Calculated properties

Q: What does phonons alone in PBEsol, at 300 K give for Ni2ZnSi (space group Fm-3m)?
A: The mean free path of electrons at 300 K is 9.5 nm.

Q: What does phonons alone in PBEsol, at 300 K give for LuOs2Si2 (space group I4/mmm)?
A: The mean free path of electrons at 300 K is 6.9 nm.